Computed values

amorphous InGaZnO4, O atom (of a hydroxyl; neighbours Ga at 2.09 Å (which has 5 O), In at 2.11 Å (5 O), Zn at 2.23 Å (5 O); H at 0.991 Å; 0.99 Å from the defect) at interstitial H (charge +1; as a hydroxyl; nearest metals In at 2.5 Å, Ga at 2.6 Å, Ga at 2.7 Å, Zn at 2.7 Å and In at 3.0 Å), spectral broadening 1 eV, measured ZnO peak used as the energy calibration standard / r²SCAN with half a core hole (remark: not checked against measurements; a learned potential made the glass) / absolute height of the 1st of 2 peaks in the oxygen K-edge absorption spectrum: 1.02 Mb / σ_peak (O K-edge, 2nd of 2 peaks): 1.22 Mb
a-InGaO (In:Ga = 1:1), O atom (of a hydroxyl; neighbours Ga at 1.88 Å (which has 4 O), Ga at 2.12 Å (5 O), In at 2.39 Å (6 O); H at 0.999 Å; 1.0 Å from the defect) at interstitial H (charge +1; as a hydroxyl; nearest metals Ga at 2.3 Å, Ga at 2.3 Å, Ga at 2.5 Å, Ga at 2.9 Å and In at 3.2 Å), spectral broadening 1 eV, measured ZnO peak used as the energy calibration standard / r²SCAN with half a core hole (remark: not checked against measurements; a learned potential made the glass) / absolute height of the 1st of 3 peaks in the oxygen K-edge absorption spectrum: 0.66 Mb / σ_peak (O K-edge, 2nd of 3 peaks): 0.97 Mb / absolute height of the 3rd of 3 oxygen K-edge absorption peaks: 1.38 Mb
amorphous In-Ga-Zn oxide (In:Ga:Zn = 1:3:2), O atom (neighbours Ga at 1.90 Å (which has 5 O), In at 2.09 Å (5 O), In at 2.22 Å (6 O)), defect-free, quenched sample 2, 1 eV broadening, energy scale calibrated to ZnO's measured peak / r²SCAN with a full core hole (remark: not checked against measurements; a learned potential made the glass) / absolute height of the 1st of 4 peaks in the oxygen K-edge absorption spectrum: 1.07 Mb / σ_peak (O K-edge, 2nd of 4 peaks): 0.55 Mb / absolute height of the 3rd of 4 oxygen K-edge absorption peaks: 0.52 Mb / σ_peak (O K-edge, peak 4 of 4): 0.48 Mb
amorphous indium gallium zinc oxide with an atomic ratio of In:Ga:Zn = 10:1:1, O atom (neighbours In at 2.02 Å (which has 5 O), In at 2.04 Å (5 O), In at 2.15 Å (4 O); 3.19 Å from the defect) at an O vacancy (charge 0; the missing O was bonded to 2 In and 1 Ga; nearest metals In at 1.7 Å, In at 1.8 Å, Ga at 2.2 Å, In at 3.6 Å and Zn at 3.8 Å), spectral broadening 1 eV, measured ZnO peak used as the energy calibration standard / LAK with a full core hole on r²SCAN geometries (remark: not checked against measurements; a learned potential made the glass; it may ionize in a larger cell) / absolute height of the 1st of 4 peaks in the oxygen K-edge absorption spectrum: 0.84 Mb / σ_peak (O K-edge, 2nd of 4 peaks): 0.60 Mb / absolute height of the 3rd of 4 oxygen K-edge absorption peaks: 0.62 Mb / σ_peak (O K-edge, peak 4 of 4): 0.42 Mb
amorphous Ga2O3, O atom (neighbours Ga at 1.87 Å (which has 4 O), Ga at 1.90 Å (4 O), Ga at 1.92 Å (4 O); 2.81 Å from the defect) at an O vacancy (charge 0; the missing O was bonded to 3 Ga; nearest metals Ga at 1.5 Å, Ga at 1.6 Å, Ga at 2.2 Å, Ga at 3.4 Å and Ga at 3.5 Å), spectral broadening 1 eV, measured ZnO peak used as the energy calibration standard / LAK with a full core hole on r²SCAN geometries (remark: not checked against measurements; a learned potential made the glass) / absolute height of the 1st of 2 peaks in the oxygen K-edge absorption spectrum: 1.55 Mb / σ_peak (O K-edge, 2nd of 2 peaks): 0.92 Mb
amorphous indium gallium zinc oxide with an atomic ratio of In:Ga:Zn = 2:1:1, O atom (neighbours Zn at 1.94 Å (which has 4 O), In at 2.05 Å (6 O), In at 2.11 Å (6 O)), pristine, quenched model 4, 1 eV broadening, energies calibrated against the measured ZnO peak / r²SCAN with a full core hole (remark: not checked against measurements; a learned potential made the glass) / absolute height of the 1st of 4 peaks in the oxygen K-edge absorption spectrum: 0.86 Mb / σ_peak (O K-edge, 2nd of 4 peaks): 0.59 Mb / absolute height of the 3rd of 4 oxygen K-edge absorption peaks: 0.64 Mb / σ_peak (O K-edge, peak 4 of 4): 0.51 Mb
amorphous indium gallium zinc oxide with an atomic ratio of In:Ga:Zn = 3:1:1, O atom (neighbours In at 2.12 Å (which has 6 O), In at 2.14 Å (6 O), In at 2.18 Å (5 O), In at 2.28 Å (4 O); 3.66 Å from the defect) at an O vacancy (charge 0; the missing O was bonded to 3 In; nearest metals In at 1.7 Å, In at 2.0 Å, In at 2.6 Å, Zn at 3.3 Å and In at 3.6 Å), spectral broadening 1 eV, measured ZnO peak used as the energy calibration standard / r²SCAN with a full core hole (remark: not checked against measurements; a learned potential made the glass) / absolute height of the 1st of 3 peaks in the oxygen K-edge absorption spectrum: 0.97 Mb / σ_peak (O K-edge, 2nd of 3 peaks): 0.71 Mb / absolute height of the 3rd of 3 oxygen K-edge absorption peaks: 0.37 Mb
amorphous indium gallium zinc oxide with an atomic ratio of In:Ga:Zn = 3:1:2, O atom (neighbours Ga at 1.85 Å (which has 4 O), In at 2.19 Å (6 O), In at 2.28 Å (6 O), In at 2.36 Å (6 O)), pristine, quenched model 3, 1 eV broadening, energies calibrated against the measured ZnO peak / r²SCAN with half a core hole (remark: not checked against measurements; a learned potential made the glass) / absolute height of the 1st of 4 peaks in the oxygen K-edge absorption spectrum: 1.20 Mb / σ_peak (O K-edge, 2nd of 4 peaks): 0.83 Mb / absolute height of the 3rd of 4 oxygen K-edge absorption peaks: 0.93 Mb / σ_peak (O K-edge, peak 4 of 4): 0.42 Mb
amorphous In2O3, O atom (neighbours In at 2.05 Å (which has 4 O), In at 2.12 Å (6 O), In at 2.20 Å (5 O); 2.12 Å from the defect) at an O vacancy (charge +2; the missing O was bonded to 4 In; nearest metals In at 2.2 Å, In at 2.5 Å, In at 2.9 Å, In at 3.0 Å and In at 3.6 Å), 1 eV broadening, energy scale calibrated to ZnO's measured peak / LAK with a full core hole on r²SCAN geometries (remark: not checked against measurements; a learned potential made the glass) / absolute height of the 1st of 3 peaks in the oxygen K-edge absorption spectrum: 1.03 Mb / σ_peak (O K-edge, 2nd of 3 peaks): 0.67 Mb / absolute height of the 3rd of 3 oxygen K-edge absorption peaks: 0.42 Mb
amorphous In-Zn oxide (In:Zn = 1:1), O atom (of a hydroxyl; neighbours Zn at 2.02 Å (which has 4 O), In at 2.21 Å (6 O), Zn at 2.27 Å (5 O); H at 0.990 Å; 0.99 Å from the defect) at interstitial H (charge +1; as a hydroxyl; nearest metals Zn at 2.4 Å, In at 2.5 Å, Zn at 2.6 Å, In at 2.6 Å and In at 2.7 Å), 1 eV broadening, energy scale calibrated to ZnO's measured peak / r²SCAN with half a core hole (remark: not checked against measurements; a learned potential made the glass) / absolute height of the 1st of 3 peaks in the oxygen K-edge absorption spectrum: 0.69 Mb / σ_peak (O K-edge, 2nd of 3 peaks): 1.15 Mb / absolute height of the 3rd of 3 oxygen K-edge absorption peaks: 1.24 Mb
amorphous indium gallium zinc oxide with an atomic ratio of In:Ga:Zn = 1:1:4, O atom (neighbours Zn at 2.08 Å (which has 4 O), Zn at 2.12 Å (5 O), In at 2.15 Å (6 O), In at 2.18 Å (6 O)), pristine, quenched model 2, 1 eV broadening, energies calibrated against the measured ZnO peak / LAK with a full core hole on r²SCAN geometries (remark: not checked against measurements; a learned potential made the glass) / absolute height of the 1st of 3 peaks in the oxygen K-edge absorption spectrum: 1.01 Mb / σ_peak (O K-edge, 2nd of 3 peaks): 0.62 Mb / absolute height of the 3rd of 3 oxygen K-edge absorption peaks: 0.66 Mb
amorphous indium gallium zinc oxide with an atomic ratio of In:Ga:Zn = 5:1:3, O atom (neighbours In at 2.08 Å (which has 5 O), In at 2.16 Å (6 O), In at 2.19 Å (5 O), In at 2.33 Å (6 O); 2.54 Å from the defect) at an O vacancy (charge 0; the missing O was bonded to 3 In and 1 Zn; nearest metals Zn at 1.6 Å, In at 2.0 Å, In at 2.2 Å, In at 2.4 Å and In at 3.6 Å), spectral broadening 1 eV, measured ZnO peak used as the energy calibration standard / r²SCAN with half a core hole (remark: not checked against measurements; a learned potential made the glass; it may ionize in a larger cell) / absolute height of the 1st of 3 peaks in the oxygen K-edge absorption spectrum: 0.99 Mb / σ_peak (O K-edge, 2nd of 3 peaks): 0.83 Mb / absolute height of the 3rd of 3 oxygen K-edge absorption peaks: 0.76 Mb